| Formula | System | Theory | Remark | Segregation energy from the same sort of site in bulk CuAl2 (negative if bound) (most stable site) [eV] |
|---|---|---|---|---|
| Ag substituting for Cu at the (211) twin boundary in θ-CuAl2 | 1.36 solute atoms per nm² | PBEsol | not checked against measurements; may include another fault beside the boundary | -0.14 |